Computed values

With r2SCAN, we obtain for H_N at a c-type screw threading dislocation in AlN (P63mc) (b = [0001], u = [0001], lowest-energy core of those found, linear defect density 1/(10.0 Å)) a nearest-neighbour distance of H in the bulk, charge state +2 of 2.02 Å and a Lowdin charge of H, bulk defect in charge state +2 of -0.23 e.